Calculations on the (11-20) facet of Cd2SnSe2Te (P3m1) (thickness t = 8.4 Å) with DFT (PBE) yield an electron affinity of 4.04 eV.
Calculations on a two-dimensional (2D) nanosheet of MoSSe (P-3m1) (3L) with PBE+D3(BJ) (remark: doubtful) yield an electron affinity of 4.21 eV.